Computed values

Formula & Symmetry & Case & Theory & Result \\
\hline
Cu3Co2AlO6 & C2/m & - & Meep, on r²SCAN+U with the gap of HSE06 & polarization extinction ratio (PER) of the wire grid at 248 nm 45.6 dB; WGP transmittance at 248 nm 41 % \\
Sr$_{3}$LaGe$_{4}$O$_{12}$ & Im-3m, cubic & - & DFT-r2SCAN & volume 11.5 A^3/atom \\
KNaAu$_{2}$O$_{4}$ & C2/m, monoclinic & - & DFT-r2SCAN & E$_{f}$ -0.89 eV atom⁻¹ \\
(PH$_{4}$)Cl·3HF & P1, triclinic & - & r²SCAN+rVV10 & E$_{f}$ -0.98 eV atom⁻¹ \\
MgHgCd2S4 & I-42m & (102) surface & r²SCAN+rVV10 & surface energy σ 0.57 J/m² \\
Y$_{5}$Ge$_{2}$O$_{12}$ & C2/m, monoclinic & - & DFT-r2SCAN & volume 12.7 A^3/atom \\
Tl$_{4}$In$_{8}$SnSi$_{2}$Te$_{19}$ & C2, monoclinic & - & r²SCAN+rVV10 & volume 35.4 A^3/atom \\
NaZn$_{13}$ & Fm-3c, cubic & - & DFT-r2SCAN & calculated VBM–CBM gap 0.00 eV \\
Zr$_{2}$SnGeTe$_{2}$ & P4/nmm, tetragonal & - & DFT-r2SCAN & bulk modulus K 91 GPa \\
TaNbSiTe$_{4}$ & P2$_{1}$/c, monoclinic & - & DFT-HSE06 & calculated VBM–CBM gap 0.24 eV \\
orthorhombic Cu$_{3}$Ge & - & start: r²SCAN & G₀W₀@r²SCAN & G0W0 quasiparticle lifetime of electrons 2 eV above the Fermi level 18.5 fs; single-shot GW inelastic MFP of excited electrons at 2 eV 15.1 nm; τ$_{h}$ at 2 eV (G₀W₀) 19.7 fs; G0W0 hole inelastic mean free path at 2 eV 6.0 nm; single-shot GW inelastic MFP of excited electrons at 5 eV 3.5 nm \\
ZnAl2SnN4 & I-4 & - & DFT-HSE06 & phonon thermal conductivity along a at room temperature from the BTE with HSE06 force constants 55.77 W/(m K); bb component of the lattice thermal conductivity tensor at room temperature (BTE with HSE06 force constants) 55.77 W/(m K); HSE06 lattice thermal conductivity κ$_{lat}$ in the c direction at room temperature from the phonon Boltzmann equation 54.82 W/(m K); phonon mean free path at which the normalized cumulative κ$_{L}$ reaches 0.5 (BTE with HSE06, T = 300 K) 441.9 nm; directionally averaged lattice thermal conductivity κ$_{L}$ of the isotopically pure crystal at room temperature from the HSE06 phonon BTE 59.41 W/(m K); relative contribution of four-phonon processes to the scattering of heat-carrying modes at room temperature, from the Boltzmann transport equation with HSE06 2.7 % \\
Sb4Se5S & R-3m & - & r²SCAN+rVV10 & E$_{f}$ -0.27 eV atom⁻¹ \\
Sr$_{3}$LaCo$_{2}$H$_{12}$ & Pn-3m, cubic & - & DFT-r2SCAN & largest local moment 0.97 μ_B; net magnetization 0.00 T; absolute spin polarisation at the Fermi level 0.00 %; min(E$_{non}$-FM) − E$_{FM}$ -22 meV per magnetic atom \\
CsNiO$_{2}$ & Pbca, orthorhombic & - & r²SCAN+U & largest local moment 1.79 μ_B; net magnetization 0.00 T; min(E$_{non}$-FM) − E$_{FM}$ -277 meV per magnetic atom \\
CaMg2N2 & P-3m1 & temperature: 300 & DFT-r2SCAN & lattice thermal conductivity along the c axis at room temperature (BTE, r2SCAN) 13.25 W/(m K) \\
NaBi$_{3}$ & Cmmm, orthorhombic & - & r²SCAN+rVV10 & total magnetic moment per atom 0.00 μB/atom \\
CdZnO$_{2}$ & Pna2$_{1}$, orthorhombic & - & DFT-r2SCAN & shear elastic modulus 27 GPa; elastic modulus (E) 75 GPa \\
MgHfTe$_{2}$Br$_{2}$ & P-3m1, trigonal & gap: HSE06, wavelength: 193, period: 100, width: 30, height: 150 & r²SCAN+D4, with independent particles & film refractive index at 193 nm 2.09; film k at 193 nm 1.06 \\
Li$_{2}$PtH$_{3}$ & Immm, orthorhombic & - & DFT-r2SCAN & volume 9.2 A^3/atom \\
AlTaO4 & I41md & - & DFT-r2SCAN & bulk modulus K 238 GPa \\
ScIr2Al & Fm-3m & gap: HSE06, wavelength: 365, period: 100, width: 30, height: 150 & PBEsol, with independent particles & film refractive index at 365 nm 3.21; film k at 365 nm 1.96 \\
Li$_{2}$MgSi$_{4}$Se$_{2}$S$_{2}$ & P-3m1, trigonal & - & r²SCAN+rVV10 & shear elastic modulus 35 GPa; elastic modulus (E) 88 GPa \\
V$_{2}$CAs & P6$_{3}$/mmc, hexagonal & - & DFT-r2SCAN & √⟨v_F²⟩ 3.51 10⁵ m/s \\
Li$_{2}$Ti$_{4}$O$_{9}$ & P-3c1, trigonal & (10-14) slab & DFT-r2SCAN & surface energy σ 0.99 J/m² \\
ScRhSi & Pnma, orthorhombic & - & DFT-PBEsol & E$_{f}$ -1.16 eV atom⁻¹ \\
CdZnTe$_{2}$ & I-42d, tetragonal & - & full matrix elements in PBEsol, on HSE06's bands & μ$_{h}$ from full matrix elements 150 cm²/Vs \\
OF$_{2}$ & Aea2, orthorhombic & - & HSEsol & total magnetic moment per atom 0.00 μB/atom \\
Sn$_{5}$TeS$_{4}$ & Pnma, orthorhombic & - & DFT-r2SCAN & shear elastic modulus 15 GPa; elastic modulus (E) 36 GPa \\
Ge$_{3}$P$_{4}$ & I-42m, tetragonal & - & DFT-r2SCAN & shear elastic modulus 45 GPa; elastic modulus (E) 108 GPa \\
Hf$_{3}$Te$_{2}$ & I4/mmm, tetragonal & - & rev-vdW-DF2 & volume 24.5 A^3/atom \\
Sn$_{3}$GeO$_{8}$ & Cmmm, orthorhombic & - & DFT-r2SCAN & E$_{f}$ -1.83 eV atom⁻¹ \\